Simulation summary

r²SCAN on HSE06 geometries predicts that technetium at the gallium position in InGaZnO4 (space group P2/m) (Ga and Zn ordered in rows, charge +3, spin 1/2, about Cs symmetry, nucleus: In with 6 O at 2.11 to 2.37 Å, 3.7 Å from the atom with the most spin, mean of 2 alike) (remark: the sign means little, as η is near 1) has a quadrupole coupling eQVzz/h of ¹¹⁵In of 178 MHz.
r²SCAN+rVV10 gives the reaction O-H* + WOCl4 → O-WOCl3* + HCl on amorphous Al2O3 with 7.2 OH per 100 Å² of surface (1.11 nm² supercell) (remark: this method missed its lab check on barriers; a higher saddle may lie on the way; one patch of a glass that a learned potential made; other bonds change too; the slab has a lower form) a transition-state energy (relative to the separated reactants) of -1.37 eV.
r²SCAN+rVV10//rev-vdW-DF2 predicts that CH3OH* on Si-terminated TaSi2(10-12) (remark: the same calculation in rev-vdW-DF2 missed its lab check on binding energies) has a harmonic free energy of adsorption at 10 Pa (200 °C) of 0.54 eV, a harmonic free energy of adsorption at 10 Pa (300 °C) of 0.78 eV and a harmonic free energy of adsorption at 10 Pa (400 °C) of 1.02 eV.
DD-PBE0 on HSE06 geometries predicts that N on O's site next to a vacancy of O in monoclinic HfO2 (space group P21/c) (charge 0, spin 1/2, on the O site with 4 Hf at a mean 2.20 Å and the O site with 3 Hf at a mean 2.08 Å, about C1 symmetry, nucleus: Hf with 5 O at 2.07 to 2.17 Å and 1 N at 2.12 Å, 4.1 Å from the atom with the most spin) has a net spin on the atom (in its Voronoi cell) of 0.171 electrons.